Computed values

| Crystal | Symmetry | Case | Method | Remark | Result | measured |
|---|---|---|---|---|---|---|
| rutile ZnF2 | P42/mnm | +2.4% biaxial strain in the (001) plane | PET-OMAD-S (machine-learned potential) | - | lowest optical phonon frequency at Γ (imaginary shown as negative) 58.61 cm⁻¹ | - |
| HfSi5N8 | Pm | +2.4% biaxial strain in the (001) plane | PBEsol | - | computed E$_{gap}$ 2.91 eV | - |
| CuTa$_{2}$ | P4/mmm | - | PBEsol | - | ρ 13.49 g cm⁻³; nearest-neighbor distance averaged over all atoms 2.572 Å; unit cell dimension a 4.157 Å; cell parameter along the c axis 3.031 Å; mean distance d$_{avg}$ of the 4 nearest atoms from the Ta site 2.572 Å | - |
| CrVY$_{2}$O$_{6}$ | P4/mmm | - | PET-OMat-S (machine-learned potential) | - | cell volume per atom 11.6 Å³ per atom | - |
| WHf2SiO8 | P3m1 | at 8 GPa | optB88-vdW | doubtful: the cell isn't fully relaxed | cell volume per atom 23.3 Å³ per atom | - |
| Zn$_{4}$HgTe$_{5}$ | I$\bar{4}$ | - | r²SCAN | - | average electron effective mass 0.09 mₑ | - |
| CrWS$_{6}$ | P4/mmm | - | PBEsol | doubtful: the run may have ended in a false, metastable or unconverged electronic or spin state | heat of formation 0.10 eV/atom | - |
| V$_{2}$HfN$_{3}$ | P$\bar{3}$m1 | - | PBEsol | - | cell volume per atom 9.4 Å³ per atom | - |
| HfTi3O8 | C2/m | +3% uniaxial strain along [010], other dimensions held | GFN1-xTB (tight binding) | - | average electron effective mass 1.34 mₑ | - |
| HgSrPBr | Pmm2 | under uniaxial strain of +2% in the [001] direction | HSEsol | - | computed minimum direct band gap 1.647 eV | - |
| SnCdCu$_{2}$O$_{4}$ | I4mm | at 5 GPa | r2SCAN+D3(BJ) | - | unit cell dimension a 5.491 Å; cell parameter along the c axis 6.219 Å; ρ 7.477 g cm⁻³; nearest-neighbor distance averaged over all atoms 2.036 Å; smallest first-neighbour distance of cadmium 2.384 Å; distance from Cd to its farthest first-shell neighbor 2.384 Å | - |
| HfSSe | P63mc | - | PBEsol | doubtful | density of states N(E) averaged over approximately E$_{F}$ ± 0.2 eV 0.129 states/eV per atom | - |
| LiGa$_{3}$ | Pm$\bar{3}$m | - | PET-OMat-S (machine-learned potential) | - | heat of formation -0.18 eV/atom | - |
| AlP (aluminium phosphide) | P6$_{3}$/mmc | - | PET-OMat-S (machine-learned potential) | - | heat of formation -0.36 eV/atom | AlP (zinc blende, F-43m): formation enthalpy -167 kJ/mol (298 K) |
| Zr$_{3}$SrBa$_{2}$O$_{9}$ | Amm2 | - | vdW-DF-cx | doubtful: it includes the strain energy of another functional's geometry | heat of formation -3.58 eV/atom | - |
| CuGaS2 | P3m1 | - | PBE | - | density of states N(E) averaged over approximately E$_{F}$ ± 0.2 eV 0.110 states/eV per atom | - |
| Sc2InGaB2N6 | C2 | - | PBEsol | - | ρ 4.697 g cm⁻³; nearest-neighbor distance averaged over all atoms 1.701 Å; unit cell dimension a 10.49 Å; b 9.711 Å; cell parameter along the c axis 5.340 Å; conventional unit cell angle β 99.04 degrees | - |
| In3GaAlSb5 | Cm, monoclinic | - | PBE | - | cell volume per atom 33.8 Å³ per atom | - |
| InBaP | I4$_{1}$md | - | PBE0 | doubtful: the step to a band edge, which was taken from another method's bands, may not hold here | computed minimum direct band gap 0.827 eV | - |
| Janus SnSSe | - | - | PBE+D3(BJ) | - | cell volume per atom 23.9 Å³ per atom | - |
| Eu2SeTe | P4/mmm | - | PBEsol | - | magnetization M 3.48 μB/atom | - |
| SnO (stannous oxide) | - | two-dimensional (2D) nanosheet, uniaxial Δa/a$_{0}$ = -1.5%, with a the shortest lattice vector | PBEsol | - | CBM depth below vacuum 2.55 eV | - |
| LiNO3 | R-3c | +1% uniaxial strain along [11-20] | GW (G₀W₀@PBE) | - | computed E$_{gap}$ 6.68 eV | - |
| Co$_{3}$Fe$_{3}$Mn$_{2}$ | Pmm2 | under uniaxial strain of +1.2% in the [100] direction | PBEsol | doubtful | magnetization M 0.32 μB/atom | - |
| TiSiC2 | R3m | +3.6% uniaxial strain along [0001] | PBEsol | - | cell volume per atom 11.8 Å³ per atom | - |
| WTaAs$_{2}$ | Pmm2 | under uniaxial strain of -1.5% in the [001] direction | PBEsol | - | cell volume per atom 16.4 Å³ per atom | - |
| Heusler MnCo$_{2}$Si | - | - | TPSS | - | density of states N(E) averaged over approximately E$_{F}$ ± 0.2 eV 0.308 states/eV per atom; mean Fermi speed 5.143 10⁵ m/s; spin polarisation of the electronic states near the Fermi level 99.96 %; maximum local spin moment 2.968 μB | ordered moment 3.57 μB (Heusler, for Mn) |
| Bi$_{2}$LaLi$_{3}$ | P$\bar{3}$m1 | -2% (0001) biaxial strain | PBE+D3(BJ) | - | lowest optical phonon frequency at Γ (imaginary shown as negative) 66.13 cm⁻¹ | - |
| Bi$_{6}$TeSe$_{5}$ | P3m1 | -1% (0001) biaxial strain | PET-OMat-S+D3(BJ) (machine-learned potential) | - | energy relative to the unstrained structure 0.943 meV per atom; average in-plane stress (tensile positive) -0.512 GPa | - |
| GeCoSi | F$\bar{4}$3m | - | SevenNet-0 (machine-learned potential) | - | v$_{L}$ (polycrystal) 5.033 km s⁻¹; transverse elastic wave velocity in the polycrystal 1.659 km s⁻¹; Debye temperature (elastic) 234.1 K | - |
| CsLiO | P63/mmc | - | SCAN | - | average electron effective mass 0.49 mₑ | - |
| RbN$_{2}$ | I4/mmm | -0.75% (100) biaxial strain | r²SCAN | without LO-TO splitting | highest-frequency Γ mode without LO–TO splitting 2008 cm⁻¹ | - |